Computed values

r2SCAN ΔSCF on r2SCAN+rVV10 geometries run on bare W(110) surface, surface W atom (bonded to 10 W, and to O of the adsorbate; 0.3 Å above the adsorbate-free surface's top heavy atom) beside the adsorbed product of the step MoOCl4 → MoOCl3* + Cl*, coverage 0.88 per nm² (remark: its lab check passed, but had no case like this; not fully relaxed in its magnetic state; the product may have lower forms) finished: binding energy of the W 4f7/2 photoemission line (zero at the Fermi level, calibrated using one measured line) = 31.76 eV, W 4f7/2 binding energy shift relative to the substrate peak = 0.37 eV, initial-state term of ΔEB(W 4f7/2) relative to the substrate line = 0.47 eV, screening component of the substrate-referenced tungsten 4f7/2 binding-energy shift = -0.10 eV